Relaxed structures from a DFT study of interstitial H in amorphous In-La oxide (In:La = 5:1)

They can include metastable forms and reference structures, such as a clean host or a free molecule. Learned potentials proposed many of the starting structures, and made any amorphous part.

A periodic cell (HIn50La10O90, charge -1), relaxed in r2SCAN:
151
Lattice="12.7998 0 0 0 12.7998 0 0 0 12.7998" pbc="T T T"
O 11.635 3.516 0.049
O 12.631 8.192 0.028
La 1.573 2.964 0.198
In 1.549 6.666 0.274
In 10.989 1.531 0.539
In 0.936 12.046 0.818
In 8.03 0.517 0.879
O 9.494 6.088 0.884
O 4.864 8.758 0.95
O 9.968 12.217 1.07
O 6.304 1.786 1.273
O 3.645 2.536 1.348
O 3.1 5.624 1.328
H 3.958 11.225 1.294
O 12.78 1.045 1.358
In 11.14 4.933 1.405
In 4.843 6.725 1.4
In 6.569 10.008 1.359
In 4.416 0.525 1.706
O 0.011 6.179 1.72
O 9.337 2.056 1.788
O 6.745 12.049 1.826
O 6.846 6.18 1.91
O 10.672 8.483 1.904
O 2.144 8.233 2.111
In 12.756 8.495 2.212
O 2.372 0.044 2.3
La 7.383 3.644 2.276
In 10.002 10.495 2.338
O 0.125 10.667 2.337
O 8.192 9.347 2.413
In 3.513 9.85 2.356
O 0.955 3.564 2.46
In 3.173 4.049 2.795
La 8.932 7.191 3.146
In 0.874 1.548 3.208
O 5.273 4.091 3.29
O 5.438 10.286 3.27
O 10.816 5.045 3.413
O 4.669 7.344 3.608
In 0.198 5.275 3.696
O 9.187 12.075 3.733
O 4.846 0.291 3.816
In 9.696 1.311 3.789
In 6.83 12.174 3.913
O 11.701 1.635 4.044
In 2.523 7.387 4.108
O 2.739 2.403 4.19
O 7.979 4.927 4.208
O 0.278 7.523 4.153
O 11.008 9.963 4.202
O 7.564 1.475 4.277
O 2.286 5.298 4.29
O 2.625 10.192 4.277
In 6.032 5.851 4.374
In 0.075 11.076 4.475
In 3.033 12.291 4.51
O 1.045 0.096 4.744
In 5.902 9.093 4.831
La 5.137 2.386 5.109
O 7.2 7.55 5.121
O 9.981 7.138 5.3
O 7.409 10.683 5.292
O 12.661 4.306 5.539
In 11.713 8.386 5.601
In 9.61 11.044 5.563
La 9.902 4.722 5.654
In 1.877 3.296 5.845
O 9.855 2.211 5.89
O 5.057 4.915 5.959
O 11.497 12.026 6.001
In 11.798 1.258 6.145
O 2.967 7.682 6.117
O 0.486 9.899 6.24
O 4.958 9.893 6.536
In 8.031 1.415 6.553
In 2.657 9.765 6.574
O 2.946 11.867 6.589
O 6.106 0.38 6.665
O 3.53 2.092 6.788
O 10.224 9.497 6.84
O 6.714 2.951 6.893
In 8.668 7.903 6.894
O 0.69 1.99 7.033
In 3.692 5.993 7.148
O 8.779 12.32 7.102
O 12.285 7.286 7.247
O 2.054 4.724 7.333
In 6.76 11.269 7.268
In 0.032 5.308 7.387
O 8.413 5.789 7.429
In 6.539 4.856 7.642
In 2.12 0.586 7.679
O 10.94 4.551 7.876
O 7.306 9.255 7.914
O 5.522 6.694 7.982
La 11.942 10.954 8.129
In 5.21 8.713 8.244
O 11.183 0.808 8.5
La 5.205 1.751 8.557
O 3.096 9.081 8.611
O 4.797 4.075 8.834
O 8.613 1.999 8.917
In 10.671 2.803 8.912
O 9.574 7.812 8.915
O 0.904 12.277 9.099
In 11.604 7.532 9.204
In 9.093 12.778 9.222
O 7.171 11.812 9.313
O 3.018 1.404 9.416
O 0.396 6.001 9.399
O 3.274 6.17 9.375
In 1.862 7.643 9.523
O 0.151 9.075 9.639
La 2.42 3.91 9.683
In 9.038 5.923 9.651
O 7.162 4.943 9.833
O 10.132 11.081 9.777
O 12.649 2.984 9.943
In 5.247 6.033 10.152
O 5.688 8.274 10.222
O 4.48 11.558 10.182
In 12.647 0.836 10.303
O 9.823 4.058 10.449
La 8.02 9.369 10.355
O 6.221 1.844 10.746
In 7.904 3.088 10.677
In 12.01 4.709 11.013
O 10.995 6.534 10.989
In 2.94 12.706 10.964
In 6.212 12.385 11.153
O 8.379 7.203 11.334
O 10.851 0.867 11.381
O 3.532 3.454 11.537
La 4.247 9.566 11.517
O 2.263 8.067 11.568
In 0.665 9.659 11.622
O 8.255 0.056 11.671
O 1.332 0.899 11.821
O 1.114 4.984 11.866
In 10.296 11.56 11.862
O 6.493 10.428 12.082
O 12.36 11.337 12.098
O 5.451 6.119 12.212
O 9.579 9.623 12.167
O 2.248 10.96 12.207
O 4.538 0.437 12.384
In 5.144 2.626 12.451
O 7.356 3.824 12.605
In 7.505 5.93 12.648
In 10.416 7.804 12.633

A periodic cell (HIn50La10O90, charge -1), relaxed in HSE06:
151
Lattice="12.7998 0 0 0 12.7998 0 0 0 12.7998" pbc="T T T"
O 11.594 3.519 0.058
O 12.721 8.21 0.094
La 1.524 2.951 0.197
In 1.565 6.659 0.294
In 10.997 1.519 0.552
In 8.02 0.533 0.87
O 9.556 6.207 0.862
O 4.931 8.715 0.928
In 0.942 12.012 0.872
O 9.934 12.18 1.058
O 6.283 1.823 1.227
O 3.606 2.525 1.346
O 3.134 5.62 1.301
In 6.595 10.024 1.345
H 3.889 11.127 1.28
O 12.783 1.024 1.376
In 11.132 4.963 1.39
In 4.891 6.687 1.364
In 4.398 0.541 1.732
O 0.015 6.166 1.722
O 9.336 2.014 1.809
O 6.743 12.072 1.823
O 6.89 6.159 1.873
O 10.729 8.547 1.936
O 2.173 8.198 2.146
La 7.366 3.651 2.249
O 2.391 0.026 2.293
In 0.009 8.524 2.263
O 8.22 9.347 2.365
In 3.588 9.757 2.374
In 9.995 10.517 2.372
O 0.211 10.662 2.433
O 0.947 3.541 2.455
In 3.167 4.054 2.779
La 8.933 7.211 3.126
In 0.874 1.542 3.227
O 5.27 4.087 3.289
O 5.507 10.261 3.25
O 10.812 5.031 3.39
O 4.69 7.328 3.583
In 0.201 5.275 3.677
O 4.832 0.269 3.824
In 9.689 1.307 3.802
O 9.185 12.08 3.756
In 6.829 12.169 3.902
O 11.699 1.574 4.088
In 2.552 7.369 4.13
O 2.73 2.44 4.191
O 7.977 4.951 4.175
O 2.277 5.305 4.247
O 0.279 7.522 4.167
O 10.985 10.003 4.229
O 7.538 1.444 4.29
O 2.792 10.096 4.314
In 6.038 5.855 4.371
In 0.007 11.127 4.523
In 3.039 12.203 4.493
O 1.087 0.067 4.711
In 5.907 9.111 4.854
La 5.101 2.381 5.103
O 7.205 7.573 5.099
O 9.978 7.151 5.279
O 7.394 10.718 5.313
O 12.674 4.336 5.522
La 9.893 4.742 5.612
In 11.705 8.392 5.596
In 9.594 11.066 5.593
In 1.855 3.292 5.849
O 9.806 2.228 5.868
O 5.067 4.941 5.955
O 2.99 7.638 6.136
O 11.484 12.043 6.053
In 11.734 1.28 6.203
O 0.487 9.897 6.211
In 7.985 1.413 6.524
In 2.661 9.728 6.563
O 4.973 9.881 6.561
O 2.914 11.83 6.575
O 6.084 0.378 6.736
O 3.515 2.076 6.763
O 10.204 9.504 6.83
O 6.683 2.943 6.883
In 8.67 7.908 6.88
O 0.687 1.961 6.99
O 8.764 12.355 7.108
In 3.7 5.954 7.191
O 2.03 4.727 7.327
O 12.265 7.318 7.26
In 6.756 11.272 7.297
In 0.025 5.351 7.359
O 8.377 5.793 7.396
In 2.112 0.567 7.643
In 6.514 4.842 7.63
O 10.939 4.559 7.793
O 7.298 9.239 7.921
O 5.517 6.684 8.025
La 11.96 10.919 8.133
In 5.194 8.701 8.254
O 11.152 0.907 8.472
La 5.164 1.792 8.556
O 3.077 9.059 8.588
O 4.713 4.076 8.763
In 10.631 2.877 8.894
O 9.591 7.785 8.886
O 8.611 2.016 8.984
O 0.824 12.31 9.044
In 11.604 7.527 9.23
In 9.097 12.798 9.218
O 7.211 11.774 9.334
O 2.987 1.383 9.384
O 0.4 6.017 9.384
O 3.277 6.165 9.422
In 8.964 5.92 9.576
In 1.876 7.644 9.55
La 2.389 3.938 9.682
O 0.152 9.069 9.673
O 7.115 4.875 9.779
O 10.191 11.15 9.773
O 12.612 3.041 9.926
In 12.633 0.912 10.239
In 5.266 6.068 10.169
O 5.624 8.304 10.241
O 4.481 11.593 10.21
La 8.008 9.33 10.346
O 9.828 4.144 10.402
In 7.901 3.091 10.705
O 6.185 1.869 10.76
In 11.986 4.742 11.028
In 2.932 12.744 10.976
O 11.05 6.601 11.05
In 6.229 12.391 11.138
O 8.255 7.148 11.191
O 10.905 0.824 11.415
O 3.457 3.384 11.526
O 2.289 8.081 11.582
La 4.248 9.623 11.559
In 0.695 9.657 11.635
O 8.239 0.107 11.675
O 1.292 0.928 11.77
O 1.088 4.987 11.884
In 10.327 11.538 11.866
O 9.618 9.575 12.07
O 6.511 10.442 12.082
O 5.509 5.995 12.211
O 2.234 11.003 12.17
O 12.339 11.222 12.272
O 4.521 0.399 12.421
In 5.046 2.55 12.434
O 7.614 3.837 12.64
In 7.586 5.924 12.637
In 10.558 7.874 12.684

A periodic cell (HIn50La10O90, charge -1), relaxed in r2SCAN:
151
Lattice="12.7998 0 0 0 12.7998 0 0 0 12.7998" pbc="T T T"
O 11.699 3.539 0.134
La 1.593 3.004 0.243
In 1.535 6.695 0.303
In 11.089 1.548 0.611
In 0.936 12.008 0.73
In 8.083 0.623 0.846
O 9.448 6.051 0.93
O 4.796 8.866 0.86
O 10.024 12.38 1.013
In 6.65 10.043 1.25
O 6.345 1.868 1.303
O 3.114 5.583 1.282
O 0.149 1.04 1.432
In 4.795 6.791 1.382
O 3.571 2.368 1.452
In 11.132 4.974 1.467
In 4.599 0.466 1.73
O 0.012 6.21 1.733
O 6.72 12.136 1.704
O 9.388 2.146 1.814
O 12.414 10.687 1.751
O 6.805 6.28 1.912
O 10.678 8.368 1.942
O 2.112 8.236 2.071
O 2.938 11.838 2.072
In 12.754 8.573 2.234
In 10.213 10.537 2.182
La 7.425 3.745 2.31
O 8.307 9.5 2.289
In 3.512 9.812 2.273
O 0.942 3.633 2.482
In 3.192 4.085 2.819
La 8.857 7.325 3.143
O 5.505 10.334 3.065
In 0.771 1.723 3.343
O 5.288 4.114 3.283
O 10.855 5.024 3.479
O 4.617 7.359 3.558
In 0.233 5.346 3.732
H 1.004 9.956 3.68
O 9.202 12.109 3.677
In 9.678 1.349 3.792
In 6.91 12.146 3.813
O 4.878 0.243 3.851
O 7.531 1.481 4.247
O 11.685 1.558 4.16
O 2.726 2.449 4.188
O 7.961 5.005 4.241
O 0.275 7.521 4.192
In 2.517 7.5 4.204
O 10.995 9.996 4.18
O 2.327 5.381 4.288
O 1.246 12.748 4.262
In 5.997 5.909 4.391
In 3.153 11.986 4.433
O 3.281 9.779 4.458
In 0.023 11.102 4.619
In 5.621 9.174 4.773
La 5.115 2.359 5.094
O 7.034 7.677 5.113
O 7.353 10.694 5.247
O 9.881 7.239 5.253
O 12.733 4.27 5.529
In 9.592 11.041 5.502
In 11.695 8.395 5.604
La 9.922 4.81 5.683
O 9.779 2.268 5.841
In 1.896 3.276 5.881
O 5.061 4.905 5.963
O 11.532 12.052 6.028
In 11.642 1.315 6.306
O 2.923 7.623 6.277
O 0.479 9.828 6.427
In 7.982 1.427 6.486
O 2.783 11.793 6.499
O 6.072 0.41 6.687
In 2.652 9.704 6.747
O 4.971 9.961 6.654
O 3.542 2.065 6.805
O 10.229 9.538 6.833
O 0.715 1.86 6.907
O 6.698 2.96 6.898
In 8.648 7.955 6.886
O 8.776 12.353 7.025
In 3.703 5.916 7.204
O 12.002 7.079 7.171
In 6.733 11.28 7.226
O 2.056 4.653 7.406
In 0.022 5.21 7.414
O 8.447 5.834 7.453
In 6.586 4.864 7.633
In 2.164 0.562 7.68
O 10.983 4.325 7.846
O 7.359 9.297 7.929
O 5.538 6.661 7.992
In 5.303 8.673 8.234
La 11.944 10.954 8.182
O 11.162 0.786 8.492
La 5.232 1.764 8.575
O 3.18 9.07 8.763
O 4.827 4.086 8.856
O 9.571 7.851 8.944
O 8.618 2.026 8.976
In 10.693 2.743 9.109
O 0.946 12.287 9.073
In 9.053 12.789 9.143
In 11.606 7.511 9.171
O 7.145 11.858 9.263
O 3.033 1.411 9.44
O 0.397 6.004 9.373
O 3.289 6.141 9.42
In 1.875 7.604 9.565
O 0.167 9.036 9.6
La 2.43 3.892 9.747
In 9.053 5.972 9.718
O 10.054 11.097 9.758
O 7.194 4.977 9.852
O 12.707 2.941 10.038
O 4.498 11.593 10.148
In 5.272 6.02 10.159
O 5.791 8.242 10.204
In 12.711 0.721 10.409
La 8.09 9.414 10.351
O 9.834 4.094 10.526
In 7.9 3.117 10.711
O 6.222 1.86 10.78
O 11.003 6.531 10.982
In 3.002 12.716 10.998
In 12.029 4.709 11.069
In 6.243 12.396 11.134
O 10.884 1.005 11.402
O 8.438 7.272 11.42
La 4.241 9.531 11.353
O 3.557 3.447 11.616
O 2.253 8.071 11.585
In 0.621 9.664 11.604
O 8.274 0.074 11.652
O 12.419 11.513 11.673
In 10.31 11.658 11.815
O 1.421 0.877 11.916
O 1.146 5.014 11.856
O 6.502 10.423 12.003
O 5.446 6.208 12.214
O 9.676 9.708 12.229
O 2.264 10.911 12.197
O 4.609 0.385 12.418
In 5.162 2.616 12.501
O 7.314 3.875 12.616
In 7.489 5.979 12.673
In 10.41 7.806 12.656
O 12.606 8.198 12.794

A periodic cell (HIn50La10O90, charge -1), relaxed in HSE06:
151
Lattice="12.7998 0 0 0 12.7998 0 0 0 12.7998" pbc="T T T"
O 12.664 8.247 0.052
La 1.539 2.988 0.236
O 11.644 3.546 0.152
In 1.538 6.696 0.312
In 11.061 1.543 0.629
In 0.899 12.006 0.714
In 8.061 0.621 0.845
O 9.514 6.171 0.923
O 4.818 8.857 0.86
O 10 12.351 1.013
O 6.312 1.89 1.234
O 3.135 5.606 1.267
In 6.664 10.063 1.252
O 0.128 1.044 1.426
O 3.532 2.335 1.44
In 4.833 6.778 1.359
In 11.131 5.009 1.466
In 4.581 0.45 1.747
O 0.019 6.212 1.729
O 6.704 12.159 1.73
O 9.358 2.1 1.837
O 12.435 10.729 1.822
O 6.837 6.266 1.886
O 10.714 8.434 1.973
O 2.126 8.258 2.108
O 2.975 11.803 2.083
In 10.234 10.572 2.245
La 7.387 3.738 2.272
In 12.785 8.617 2.27
O 8.33 9.512 2.258
In 3.554 9.793 2.293
O 0.952 3.62 2.466
In 3.186 4.085 2.793
La 8.866 7.356 3.127
O 5.543 10.313 3.073
In 0.754 1.728 3.342
O 5.276 4.101 3.281
O 10.874 5.022 3.471
O 4.645 7.348 3.537
In 0.251 5.361 3.714
O 9.208 12.107 3.708
In 9.67 1.338 3.803
H 1.042 9.971 3.752
In 6.898 12.142 3.828
O 4.861 0.242 3.865
O 11.676 1.561 4.172
O 2.721 2.481 4.192
O 7.962 5.005 4.2
O 2.334 5.405 4.223
O 0.279 7.533 4.198
In 2.545 7.491 4.19
O 11.008 10.026 4.223
O 1.251 12.754 4.232
O 7.504 1.45 4.252
In 6.01 5.906 4.38
In 3.14 11.971 4.428
O 3.324 9.78 4.468
In 0.031 11.12 4.653
In 5.634 9.175 4.79
La 5.088 2.359 5.096
O 7.041 7.681 5.091
O 9.882 7.246 5.243
O 7.351 10.716 5.267
O 12.785 4.29 5.5
In 9.598 11.058 5.534
La 9.905 4.814 5.64
In 11.697 8.399 5.612
O 9.746 2.254 5.82
In 1.885 3.255 5.895
O 5.079 4.926 5.96
O 11.539 12.064 6.059
In 11.621 1.327 6.317
O 2.951 7.61 6.257
In 7.945 1.415 6.45
O 0.472 9.824 6.454
O 2.746 11.774 6.488
O 6.059 0.405 6.728
In 2.647 9.684 6.737
O 4.984 9.95 6.67
O 3.533 2.045 6.796
O 10.219 9.543 6.834
O 0.711 1.83 6.886
O 6.686 2.95 6.903
In 8.659 7.953 6.88
O 8.764 12.376 7.032
In 3.708 5.906 7.212
O 11.99 7.086 7.181
In 6.729 11.275 7.243
O 2.054 4.656 7.393
In 0.022 5.229 7.378
O 8.431 5.829 7.432
In 6.574 4.856 7.627
In 2.153 0.545 7.676
O 11.022 4.248 7.719
O 7.354 9.274 7.933
O 5.529 6.651 8.015
In 5.295 8.661 8.241
La 11.945 10.951 8.19
O 11.147 0.821 8.491
La 5.212 1.794 8.576
O 3.166 9.044 8.738
O 4.785 4.083 8.832
O 9.588 7.829 8.924
In 9.049 0.003 9.139
O 8.638 2.036 9.06
In 10.69 2.777 9.079
O 0.905 12.306 9.076
In 11.613 7.501 9.188
O 0.402 5.998 9.349
O 7.157 11.842 9.271
O 3.027 1.384 9.427
O 3.287 6.13 9.44
In 1.88 7.594 9.574
O 0.168 9.024 9.613
La 2.402 3.913 9.74
In 9.004 5.982 9.681
O 7.172 4.939 9.821
O 10.061 11.132 9.756
O 12.679 2.953 10.055
In 5.277 6.024 10.165
O 5.748 8.249 10.213
O 4.488 11.578 10.174
La 8.091 9.389 10.343
In 12.684 0.743 10.408
O 9.868 4.172 10.45
In 7.907 3.131 10.736
O 6.204 1.88 10.792
O 11.061 6.588 11.03
In 2.979 12.704 10.99
In 12 4.722 11.087
In 6.241 12.38 11.123
O 8.391 7.242 11.335
O 10.888 0.976 11.441
La 4.243 9.542 11.378
O 3.482 3.407 11.609
O 2.26 8.067 11.583
In 0.64 9.663 11.592
O 8.245 0.067 11.674
O 12.406 11.481 11.712
In 10.302 11.642 11.821
O 1.399 0.867 11.902
O 1.113 5.013 11.872
O 6.508 10.419 12.012
O 9.694 9.668 12.139
O 5.5 6.125 12.214
O 2.25 10.922 12.187
O 4.587 0.34 12.425
In 5.041 2.505 12.469
O 7.584 3.898 12.65
In 7.556 5.984 12.671
In 10.496 7.855 12.685

A periodic cell (HIn50La10O90, charge -1), relaxed in r2SCAN:
151
Lattice="12.7998 0 0 0 12.7998 0 0 0 12.7998" pbc="T T T"
La 1.635 2.948 0.214
In 1.453 6.659 0.236
In 10.871 1.475 0.267
O 12.724 8.343 0.274
H 3.363 11.342 0.63
In 7.839 0.507 0.782
O 9.681 5.961 0.836
O 4.645 8.798 0.826
O 9.669 12.144 0.761
In 0.753 12.135 0.874
O 3.728 2.883 1.33
O 6.179 1.682 1.352
O 3.092 5.995 1.448
In 5.029 6.837 1.376
In 6.116 10.169 1.389
O 3.945 11.396 1.429
In 11.385 4.742 1.469
O 9.298 1.98 1.585
In 4.124 0.775 1.71
O 12.036 0.68 1.788
O 1.975 0.783 1.754
O 12.796 6.299 1.757
O 6.996 6.005 1.859
In 9.264 10.379 1.878
O 10.509 8.591 1.98
O 7.251 11.811 2.057
O 7.722 9.007 2.232
La 7.456 3.522 2.274
O 0.975 10.53 2.337
O 0.572 3.662 2.367
In 12.567 8.714 2.46
In 3.268 4.296 2.782
In 3.163 9.872 2.751
La 8.998 7.043 3.106
In 10.093 0.841 3.21
In 0.656 1.687 3.21
O 5.353 4.121 3.291
O 10.854 5.151 3.403
O 5.286 10.429 3.416
O 9.761 11.657 3.494
O 4.997 7.305 3.581
O 4.726 0.487 3.732
In 0.258 5.429 3.743
O 2.639 2.651 4.044
In 6.642 12.224 4.037
O 8.04 1.262 4.141
O 8.081 4.815 4.197
O 0.46 7.543 4.169
In 2.78 7.465 4.151
O 11.705 9.81 4.179
O 11.543 1.833 4.272
O 2.355 5.42 4.278
In 6.22 5.817 4.412
O 1.203 0.271 4.699
In 6.119 9.053 4.651
O 2.637 10.666 4.679
In 0.472 11.102 4.669
La 5.129 2.543 5.036
O 7.385 7.522 5.149
O 7.631 10.605 5.13
In 3.256 12.661 5.104
O 10.148 7.096 5.333
In 9.818 10.96 5.418
O 12.678 4.376 5.559
La 10.026 4.676 5.616
In 11.909 8.346 5.675
In 1.788 3.211 5.82
O 5.167 4.893 5.931
O 11.654 11.97 5.997
O 6.191 0.16 6.105
O 3.189 7.665 6.229
In 11.683 1.203 6.275
In 8.166 1.357 6.293
O 3.432 1.72 6.46
O 5.151 9.84 6.471
O 9.976 2.45 6.558
O 0.68 9.958 6.556
In 2.824 9.793 6.738
O 6.71 2.723 6.807
O 10.327 9.476 6.77
In 8.783 7.834 6.863
O 8.893 12.289 6.968
O 0.627 1.977 7.082
In 6.914 11.181 7.119
O 3.158 11.884 7.069
In 3.791 5.865 7.202
O 2.089 4.655 7.276
O 12.538 7.361 7.347
In 0.097 5.327 7.427
O 8.372 5.651 7.364
In 6.534 4.619 7.68
In 1.94 0.536 7.812
O 7.445 9.228 7.937
O 10.946 4.855 8.043
O 5.644 6.571 8.055
In 5.36 8.603 8.13
La 11.959 10.843 8.166
La 5.119 1.482 8.386
O 4.617 3.797 8.431
O 11.148 0.745 8.477
In 10.517 2.877 8.692
O 3.282 9.062 8.751
O 8.57 1.98 8.92
O 9.643 7.699 8.873
O 6.997 12.122 9.068
In 9.068 12.78 9.124
In 11.664 7.435 9.258
O 0.839 12.233 9.25
O 2.894 1.49 9.407
O 0.546 5.975 9.433
O 3.413 6.138 9.435
In 8.989 5.758 9.474
In 1.94 7.618 9.507
La 2.443 3.922 9.653
O 0.158 9.055 9.734
O 12.526 3.034 9.761
O 7.065 4.755 9.798
O 9.908 10.973 9.764
In 12.532 0.961 10.171
In 5.399 6.153 10.217
O 5.769 8.335 10.196
O 4.35 11.735 10.165
O 9.77 4.011 10.437
La 8.053 9.189 10.389
O 5.901 1.954 10.529
In 7.853 2.825 10.708
In 2.782 0.039 11.003
In 11.912 4.632 10.986
In 6.083 12.55 11.038
O 11.176 6.583 11.11
O 8.322 7 11.145
O 10.743 0.674 11.204
La 4.231 9.655 11.352
O 7.984 0.649 11.535
O 3.475 3.601 11.56
O 2.253 8.074 11.575
In 0.747 9.658 11.685
O 1.035 0.966 11.844
In 10.355 11.392 11.76
O 0.98 4.949 11.956
O 6.441 10.661 12.061
O 2.251 11.082 12.211
O 5.587 6.082 12.255
O 9.555 9.5 12.31
O 12.316 11.198 12.268
O 4.331 0.681 12.365
In 5.138 2.751 12.397
O 7.278 3.68 12.593
In 7.671 5.778 12.633
O 11.635 3.383 12.759
In 10.603 7.734 12.768

A periodic cell (HIn50La10O90, charge -1), relaxed in HSE06:
151
Lattice="12.7998 0 0 0 12.7998 0 0 0 12.7998" pbc="T T T"
La 1.632 2.921 0.222
In 1.466 6.61 0.222
In 10.841 1.412 0.295
O 0.007 8.325 0.325
H 3.366 11.348 0.672
O 9.602 12.009 0.719
In 7.812 0.46 0.788
O 9.685 5.989 0.811
O 4.722 8.818 0.814
In 0.77 12.141 0.876
O 3.72 2.89 1.338
O 6.174 1.683 1.352
O 3.115 5.989 1.412
In 5.035 6.858 1.358
In 6.146 10.195 1.434
In 11.346 4.698 1.461
O 3.93 11.408 1.476
O 9.262 1.918 1.6
In 4.117 0.789 1.737
O 12.774 6.198 1.677
O 12.036 0.652 1.779
O 1.972 0.798 1.756
O 7.005 6.015 1.821
O 10.529 8.654 1.958
In 9.282 10.431 2.045
O 7.259 11.843 2.148
La 7.407 3.539 2.234
O 7.765 9.043 2.253
O 1.008 10.557 2.338
O 0.554 3.612 2.368
In 12.581 8.803 2.465
In 3.283 4.311 2.774
In 3.164 9.902 2.799
La 9.001 7.039 3.069
In 0.614 1.667 3.196
In 9.996 0.924 3.306
O 5.362 4.124 3.294
O 10.839 5.126 3.381
O 5.298 10.43 3.443
O 5.017 7.298 3.562
O 9.798 11.73 3.579
In 0.251 5.434 3.687
O 4.709 0.506 3.768
O 2.666 2.706 4.08
O 8.089 4.843 4.149
O 0.406 7.548 4.098
In 2.796 7.482 4.132
In 6.608 12.249 4.101
O 8.005 1.288 4.208
O 2.332 5.467 4.2
O 11.727 9.857 4.179
O 11.529 1.814 4.298
In 6.233 5.83 4.402
O 1.196 0.283 4.672
In 6.132 9.068 4.676
O 2.634 10.701 4.7
In 0.474 11.125 4.717
La 5.084 2.575 5.048
O 7.394 7.536 5.119
In 3.229 12.69 5.134
O 7.63 10.637 5.152
O 10.134 7.097 5.283
O 12.684 4.421 5.529
In 9.812 11.012 5.488
La 10.03 4.686 5.59
In 11.888 8.347 5.63
In 1.752 3.217 5.822
O 5.167 4.931 5.918
O 11.673 11.974 6.073
O 6.181 0.154 6.171
O 3.188 7.656 6.212
In 11.651 1.205 6.309
In 8.13 1.385 6.357
O 3.408 1.71 6.466
O 9.948 2.464 6.541
O 5.157 9.845 6.483
O 0.688 9.922 6.542
O 10.319 9.469 6.738
In 2.826 9.788 6.732
O 6.663 2.737 6.81
In 8.803 7.822 6.83
O 8.886 12.322 6.983
O 0.612 1.97 7.056
In 6.928 11.18 7.147
O 3.089 11.883 7.074
In 3.786 5.87 7.212
O 2.076 4.67 7.258
O 8.363 5.644 7.328
O 12.44 7.369 7.324
In 0.097 5.369 7.395
In 6.509 4.633 7.656
In 1.908 0.545 7.832
O 7.461 9.196 7.888
O 10.963 4.83 8.007
O 5.644 6.585 8.053
In 5.362 8.613 8.129
La 12.006 10.772 8.182
La 5.062 1.535 8.387
O 4.567 3.794 8.381
O 11.123 0.816 8.499
In 10.496 2.889 8.678
O 3.286 9.05 8.724
O 9.672 7.661 8.848
O 8.549 1.951 8.915
O 7.088 12.001 9.13
In 9.111 12.772 9.135
O 0.761 12.247 9.213
In 11.688 7.414 9.285
O 2.859 1.495 9.414
In 8.97 5.726 9.415
O 0.598 6.02 9.381
O 3.459 6.134 9.458
In 1.994 7.62 9.54
La 2.433 3.961 9.665
O 7.036 4.711 9.738
O 9.983 10.987 9.736
O 12.514 3.029 9.785
O 0.181 9.029 9.773
In 12.514 0.964 10.189
In 5.467 6.212 10.214
O 5.779 8.394 10.178
O 4.371 11.765 10.182
La 8.129 9.144 10.292
O 9.744 4.003 10.401
O 5.878 1.934 10.52
In 7.821 2.821 10.69
In 2.821 0.068 11.036
In 11.88 4.581 11.018
O 8.197 6.923 11.014
In 6.124 12.549 11.013
O 11.207 6.537 11.118
O 10.77 0.588 11.254
La 4.285 9.69 11.394
O 7.97 0.715 11.569
O 3.441 3.529 11.559
O 2.292 8.066 11.594
In 0.801 9.641 11.714
O 1.046 0.947 11.839
In 10.408 11.286 11.762
O 0.982 4.91 11.919
O 9.705 9.327 12.035
O 6.435 10.738 12.139
O 5.591 6.113 12.241
O 2.283 11.084 12.201
O 12.346 11.134 12.332
O 4.329 0.681 12.405
In 5.119 2.719 12.391
O 7.254 3.7 12.571
In 7.672 5.792 12.607
O 11.565 3.339 12.768
In 10.72 7.708 12.796
